Computed values

When C (Fd-3m) (in uniaxial strain normal to (110), lateral lattice held) is calculated with r2SCAN meta-GGA, the bond length d of the most stretched C–C pair at a tensile strain of 0% is 1.541 Å, the bond length d of the most stretched C–C pair at a tensile strain of 1.2% is 1.553 Å, the bond length d of the most stretched C–C pair at a tensile strain of 3% is 1.571 Å, the bond length d of the most stretched C–C pair at a tensile strain of 6% is 1.602 Å, the bond length d of the most stretched C–C pair at a tensile strain of 9% is 1.636 Å and the bond length d of the most stretched C–C pair at a tensile strain of 12% is 1.670 Å.